Calculated properties

## KGaGe in P63/mmc, (10-13) surface
r2SCAN results
γ$_{surf}$: 0.65 J/m²

## Ba$_6$Sb$_3$O$_2$ in I4/mmm, (001)-oriented surface
r2SCAN results
γ$_{surf}$: 0.25 J/m²

## Cd$_3$BeTe$_4$ in I$\bar{4}$2m, (110)-oriented surface
r2SCAN+rVV10 results
γ$_{surf}$: 0.41 J/m²

## MgCd2Se3 in Cmc21, (010) surface
r2SCAN results
γ$_{surf}$: 0.38 J/m²

## ScV6Ge6 in P6/mmm, (20-21) surface
r2SCAN results
γ$_{surf}$: 2.05 J/m²

## Bi2MgS4 in Fd-3m, (110) surface
r2SCAN+rVV10 results
γ$_{surf}$: 0.54 J/m²

## Ho$_5$Tl$_2$Ga in I4/mcm, (321)-oriented surface
r2SCAN results
γ$_{surf}$: 1.16 J/m²

## AgInSeS in I2$_1$2$_1$2$_1$, (011)-oriented surface
r2SCAN+rVV10 results
γ$_{surf}$: 0.50 J/m²

## Gd12Al20O47S in P1, (-111) surface
r2SCAN results
remark: may be polar
γ$_{surf}$: 2.05 J/m²

## TiBe8Sn7As16 in I-4, (101) surface
r2SCAN results
remark: may be polar
γ$_{surf}$: 0.91 J/m²

## Fe$_3$GaSi$_2$ in P$\bar{3}$m1, (0001)-oriented surface, spin-unpolarized
r2SCAN results
γ$_{surf}$: 2.48 J/m²

## BaPd3Ag2 in Cmmm, (041) surface
r2SCAN results
γ$_{surf}$: 1.04 J/m²